Calculated properties

We ran r2SCAN with semicore states on a Zn atom (bonded to 5 O at 1.93 to 2.25 Å) in non-crystalline InGaZnO₄ (melt-quench model no. 3, without defects) (remark: such values missed their lab check; a learned potential made the glass) and found that its zinc-67 quadrupolar coupling C_Q is -31.7 MHz.